La4Au2O in I4/mmm; MACE-MPA-0 (machine-learned potential); bulk modulus B<sub>0</sub> 71 GPa
B<sub>4</sub>As<sub>3</sub>P in P-43m, no. 215; PET-OMat-S (machine-learned potential); bulk modulus B<sub>0</sub> 134 GPa
Ir2SnPb3 in Pn-3m; HSE06; bulk modulus B<sub>0</sub> 107 GPa
YCu<sub>2</sub>Zn<sub>3</sub> in P6/mmm, no. 191; PBEsol; bulk modulus B<sub>0</sub> 108 GPa
PtSnSe in Pca2<sub>1</sub>, no. 29; PET-MAD-S 1.6 (machine-learned potential); bulk modulus B<sub>0</sub> 107 GPa
SrSnHgO<sub>2</sub>Cl<sub>2</sub> in Cm, no. 8; PBEsol; bulk modulus B<sub>0</sub> 39 GPa
MgSbSe<sub>2</sub>Br in C2/m, no. 12; PBEsol; bulk modulus B<sub>0</sub> 32 GPa
EuCuCoP<sub>2</sub> in I-4m2, no. 119; MACE-MPA-0 (machine-learned potential); bulk modulus B<sub>0</sub> 87 GPa